DFT results

| compound | space group | case | method | remark | A_iso(¹⁷⁷Hf) [MHz] | ¹⁷⁷Hf anisotropic hyperfine parameter b (A∥ = a + 2b) [MHz] |
|---|---|---|---|---|---|---|
| HfO2 | Pca21 | vacancy of O next to a vacancy of O, charge -1, spin 1/2, on the O site with 4 Hf at a mean 2.18 Å and the O site with 4 Hf at a mean 2.18 Å, about C1 symmetry, nucleus: Hf with 5 O at 2.10 to 2.23 Å, with the most spin | r²SCAN on HSE06 geometries | hardly checked against measurements for such a metal; this charge is never the stable one; the electron may be partly the host's own; the orbital term is left out, and may be large; the isotropic part lacks core polarization | -19.6 | -5.29 |